First-principles data

α-cristobalite SiO2(101) with 4.9 single silanols per nm², reaction O-WCl4* + AlEt3 → O-WEtCl3* + AlEt2Cl (ligand swap with a co-reactant; following O-H* + WCl5 → O-WCl4* + HCl; the grafted W is bonded to one O and one OH of the surface), 1.63 nm² cell
functional: HSE06-D3(BJ)//r2SCAN+rVV10
remark: not checked against measurements; a lower path may exist
ΔE‡ (from the adsorbed state): 0.14 eV
ΔE‡ measured from the infinitely separated reactants: -1.22 eV
Eb,rev referenced to the adsorbed products: 1.01 eV
max(Ej − Ei) over all states i and later states j of the reaction path, including the desorbed state: 1.26 eV